Calculated properties

formula; symmetry; system; method; remark; result
Ti2ZrVGe2; P-4m2; -; PBEsol; -; average volume per atom 16.3 A^3/atom
LiClF2; No. 166; -; PBEsol; -; average electron effective mass 0.93 m_e
HfZrAl; Pm; -; r²SCAN+D3(BJ); -; "near-Fermi-level density of states (DOS, window half-width ≈ 0.4 eV) 0.677 states/eV per atom; formation energy referenced to the P-62m phases of Zr2Al and Hf2Al 13.98 meV per atom"
SrPbCu2P2; No. 164; using the SrPbCu2As2 cell parameters; PBEsol; -; frequency of the lowest Γ-point optical mode (negative values denote imaginary frequencies) 47.23 1/cm
TaRh3; P63/mmc; -; r²SCAN; -; frequency of the lowest Γ-point optical mode (negative values denote imaginary frequencies) 103.3 1/cm
Ta2AgPdAl2; C2/m; -; PBEsol; -; frequency of the lowest Γ-point optical mode (negative values denote imaginary frequencies) 53.10 1/cm
RhPt3Zn4; No. 123; sheared by +4.5% between the [100] and [001] axes; PBEsol; without LO-TO splitting; maximum zone-center phonon frequency (no LO-TO splitting) 246 1/cm
Cd3MgS2Te2; No. 160; -; BEEF-vdW; -; formation energy from the elements -0.67 eV atom⁻¹
Zn4SSe3; Cm; -1% biaxial strain in the (001) plane; LDA; -; theoretical E_gap 1.18 eV
Zn4SnGeO8; No. 12; -; PBEsol; -; "max. Γ phonon freq. (computed cell) 717.3 1/cm; formation energy referenced to the Imma phases of Zn2GeO4 and Zn2SnO4 -1.947 meV per atom"
AlBN2; P3m1; -0.5% biaxial strain in the (0001) plane; HSE06+BSE; -; refractive index at λ = 589 nm from the Bethe–Salpeter equation 2.267
Zr3Pd4BiAs3; No. 23; -; HSE06; -; average volume per atom 21.1 A^3/atom
Mg2ScSn; No. 123; under an applied pressure of 4 GPa; PBEsol; -; average volume per atom 20.0 A^3/atom
IrPtCu2Al4; No. 35; -; PET-OMat-S (machine-learned potential); -; average volume per atom 13.9 A^3/atom
SrPtZn2Ga; Imm2; -; PET-MAD-S 1.6 (machine-learned potential); -; formation energy from the elements -0.60 eV atom⁻¹
Ni2PdIn; No. 123; using the Ni2AuIn cell parameters; HSE06; doubtful; frequency of the lowest Γ-point optical mode (negative values denote imaginary frequencies) 102.1 1/cm